Calculated properties

gaseous IrH(chd), name: (1,3-cyclohexadiene)hydridoiridium by G0W0@ωB97X-D3(BJ)//ωB97X-D3(BJ) (remark: not checked against measurements) → vertical ionization energy from occupied level 13 (counted from the HOMO, degenerate levels as one) 15.8 eV, vertical ionization energy from occupied level 14 (counted from the HOMO, degenerate levels as one) 16.8 eV, vertical ionization energy from occupied level 15 (counted from the HOMO, degenerate levels as one) 17.6 eV, vertical ionization energy from occupied level 16 (counted from the HOMO, degenerate levels as one) 20.0 eV, vertical ionization energy from occupied level 17 (counted from the HOMO, degenerate levels as one) 23.5 eV, vertical ionization energy from occupied level 18 (counted from the HOMO, degenerate levels as one) 24.1 eV
gaseous HfCl4(thf), name: tetrachloro(tetrahydrofuran)hafnium by G0W0@ωB97X-D3(BJ)//ωB97X-D3(BJ) (remark: not checked against measurements) → vertical ionization energy from occupied level 13 (counted from the HOMO, degenerate levels as one) 14.4 eV, vertical ionization energy from occupied level 14 (counted from the HOMO, degenerate levels as one) 15.4 eV, vertical ionization energy from occupied level 15 (counted from the HOMO, degenerate levels as one) 16.1 eV, vertical ionization energy from occupied level 16 (counted from the HOMO, degenerate levels as one) 16.2 eV, vertical ionization energy from occupied level 17 (counted from the HOMO, degenerate levels as one) 18.3 eV, vertical ionization energy from occupied level 18 (counted from the HOMO, degenerate levels as one) 20.9 eV